Calculated properties

Within transition-state theory on optB88-vdW//r²SCAN+rVV10 (no better than guessing on published processes), the initial uptake of MoCl5 after the inhibitor 3-hexyne (100 Pa; a layer with a one-molecule gap in each cell wherever it stays) on bare Mo(110) versus amorphous TiO2 with 4.1 OH per nm² (precursor at 10 Pa) (remark: r2SCAN+rVV10 missed its lab check on sticking probabilities; first steps on ideal surfaces, not a film's selectivity; one patch of a glass that a learned potential made; this approach missed its lab check on selectivity; uptake on Mo(110) may be too high; uptake on TiO2 is rough) is found to have a log10 of the ratio of the uptake rate on Mo(110) to that on TiO2 at 250 °C of 0.0, a log10 of the ratio of the uptake rate on Mo(110) to that on TiO2 at 400 °C of 0.2 and a log10 of the ratio of the uptake rate on Mo(110) to that on TiO2 at 550 °C of 0.8.
CH3CH2OH* → CH2CH2OH* + H* on Mo(110) precovered with 5.3 Br/nm² (slab cell with a surface area of 1.12 nm²) was studied in optB88-vdW//rev-vdW-DF2 (remark: the same calculation in rev-vdW-DF2 missed its lab check on clean surfaces' barriers; the layer rearranges into a higher form than its reference, and a lower one may exist), where its ETS − EIS, with the adsorbed reactant as initial state equals 1.07 eV and its reverse reaction barrier with respect to separately adsorbed products equals 0.99 eV.
Within r²SCAN on r²SCAN+rVV10 geometries, a surface O atom (bonded to Si, and to Ga of the adsorbate; 0.4 Å below the adsorbate-free surface's top heavy atom) beside the adsorbed product of the step Ga-O-H* + HfCl4 → Ga-O-HfCl3* + HCl (earlier: GaMe3 binds at O-H and loses Me as CH4, then H2O replaces the grafted group's Me with OH, releasing CH4 (twice)) on α-cristobalite SiO2(101) with 4.9 single silanols per nm² (coverage 0.61 per nm²) (remark: the product may have lower forms) is found to have a Q_Bader of O (ground state) of -1.47 e and a q_Bader(O) with the core hole (hole charge included) of -0.82 e.
Within r2SCAN meta-GGA, an O atom (bonded to 2 In, 1 Ga and 1 Zn; 3.17 Å from the defect) at interstitial H (charge -1; as H on metal; nearest metals Zn at 1.6 Å, Zn at 1.7 Å, Ga at 2.8 Å, Zn at 3.3 Å and Ga at 3.3 Å) in amorphous indium gallium zinc oxide with an atomic ratio of In:Ga:Zn = 2:1:2 (remark: not checked against measurements; a learned potential made the glass; usually not the lowest form at this charge; without the cell's charged background, about 0.2 eV higher per unit of positive charge; with the core hole its sign may differ) is found to have an initial-state O 1s core-level shift (CLS) from the mean O binding energy in the defect-free film of 0.26 eV and a ΔEB(O 1s, initial state) with respect to the same site in the defect-free cell of 0.02 eV.
Within r²SCAN with HSE06 band edges, F at an interstitial site (F_i) in corundum-type Ga2O3 (remark: a lower state may be missing; a further charge may be stable) is found to have a highest thermodynamically stable charge state of 3 e and a lower limit of the stable charge states of -1 e.
Within r²SCAN on r²SCAN+rVV10 geometries, a C atom (bonded to 2 H, N and C) of gaseous 1-dimethylamino-2-methyl-2-propanol (Hdmamp) (one molecule in free space) is found to have a Q_Bader of C (ground state) of 0.33 e and a q_Bader(C) with the core hole (hole charge included) of -0.74 e.
SiCl2SiCl3(ads) → SiCl3(ads) + SiCl2(ads) on mixed-terminated (Co/Si) CoSi(100) was studied in r²SCAN+rVV10//rev-vdW-DF2 (remark: not checked against measurements; an adsorbate has partly split; the slab's lower magnetic state isn't used), where its reaction energy with each species adsorbed separately equals -0.25 eV.
a free-standing (011) film of 8 cation layers cut from monoclinic (P21/c) ZrO2 (with 3 NH3 taken up on each face per 38 Å² cell) was studied in r²SCAN+rVV10 (remark: the same calculation in HSE06 missed its lab check; sensitive to the arrangement of H; the k-mesh can miss a band edge), where its ionisation energy from the bulk band edge (mean of both faces) equals 4.44 eV.
Si solute atom at an N lattice site, coherent TB on (111), in BN (space group #216) (rotation twin, q = -1) was studied in r2SCAN meta-GGA, where its QTAIM charge of Si in the site adjacent to the fault plane equals 2.65 e, its nearest-neighbour distance of Si at the site closest to the fault plane equals 1.786 angstrom, its QTAIM charge of Si at a site remote from the fault equals 2.67 e and its nearest-neighbor distance of Si far from the fault equals 1.785 angstrom.
Within rev-vdW-DF2, the F_Al defect 4.3 Å beneath the Al/Rh-terminated (110) surface of RhAl (remark: this method missed its lab check on pure metals) is found to have a F-for-Al substitutional energy with μ(F) = E(HF, gas) − ½E(H2, gas) and μ(Al) = E(solid Al) per atom of 4.95 eV.
Within ωB97M-V/SMD//B3LYP-D4 with no outer waters, aqueous [Ni(C8H4O4)(H2O)5] (octahedral, triplet, ligand bound by 1 carboxyl O; ligand, in any protonation state: phthalate) is found to have a Ni-O(carboxyl) bond order (Wiberg) of 0.20, a smallest Wiberg bond order among the Ni–OH2 bonds of 0.15 and a largest Ni–O(water) Wiberg bond index of 0.17.
Within HSE06 on r²SCAN+rVV10 geometries, layered hexagonal Al0.75Sc0.25N doped with 8.33 cat% Y, held flat (lattice-matched in plane to wurtzite (0001), biaxially strained by -1%, one SQS supercell (Al32Sc12Y4N48)) (remark: not checked against measurements) is found to have a film energy relative to the wurtzite-type film of 337.7 meV per formula unit.